Computed values

According to r2SCAN+rVV10, CuAl2AsSe2 (I-4m2) has an energy of formation of -0.68 eV per atom.
At the r2SCAN0 level, triclinic ordered YIn₀.₁₂₅Al₀.₈₇₅O₃ (#2) shows an energy of formation of -3.58 eV per atom.
At the r2SCAN+rVV10 level, La2I2Br (R-3m) shows an energy of formation of -1.59 eV per atom.
At the hybrid DFT (HSE06) level, monoclinic Co₂P₅O₁₆ (#13) shows an energy of formation of -1.92 eV per atom.
At the DFT (r2SCAN) level, tetragonal Zr₃Ga (#82) (no spin) shows an energy of formation of -0.36 eV per atom.
According to DFT (r2SCAN), cubic Nb₃Zn₃C (#227) has an energy of formation of -0.41 eV per atom.
According to hybrid DFT (HSE06), Zn15Be16SnTe32 (I-4m2) has an energy of formation of -0.50 eV per atom.
At the r2SCAN+rVV10 level, triclinic Ag₁₆Hg₇Sn₈VSe₃₂ (#1) shows an energy of formation of -0.27 eV per atom.
At the DFT (r2SCAN) level, triclinic LuIn₃Al₈P₁₂ (#1) shows an energy of formation of -0.67 eV per atom.
According to DFT (r2SCAN), Ti3NbC4 (R-3m) has an energy of formation of -0.91 eV per atom.
According to DFT (r2SCAN), orthorhombic Ta₂Ge (#62) has an energy of formation of -0.38 eV per atom.
At the hybrid DFT (HSE06) level, trigonal ordered Sr₀.₈₇₅Ca₀.₁₂₅Bi₂O₆ (#162) shows an energy of formation of -1.30 eV per atom.
At the DFT (r2SCAN) level, orthorhombic Ga₂GeO₅ (#58) shows an energy of formation of -1.97 eV per atom.
At the r2SCAN+rVV10 level, La2GdO3 (P-3m1) shows an energy of formation of -3.12 eV per atom.
According to r2SCAN+U+rVV10, monoclinic VMo₇Br₁₆Cl₈ (#8) has an energy of formation of -1.01 eV per atom.
According to r2SCAN+D4, triclinic MoTe₆O₆F₃₀ (#2) has an energy of formation of -2.07 eV per atom.